Computed values

## TaMo7 (R-3m), V substituting for Mo (site 2 of 4), 1 in 28
r²SCAN results
density of states within about 0.4 eV of the Fermi level: 0.481 states/eV per atom

## BiGaNi5 (P4/mmm, tetragonal)
vdW-DF2 results
density of states within about 0.4 eV of the Fermi level: 0.705 states/eV per atom